Computed values

compound & symmetry & functional & volume [Å³/atom] \\
\hline
Ti$_{5}$W$_{4}$ & P-3m1 & PBEsol & 15.8 \\